Calculations on the gas-phase reaction GaMe2Cl → GaMe2 + Cl with ωB97M-V//PBE0-D3(BJ) (remark: not checked against measurements) yield a bond dissociation enthalpy at 298 K of 458.7 kJ/mol, a reaction Gibbs free energy at 298 K and 1 bar of 419 kJ/mol, a reaction Gibbs free energy at 500 K and 1 bar of 392 kJ/mol and a reaction Gibbs free energy at 700 K and 1 bar of 365 kJ/mol.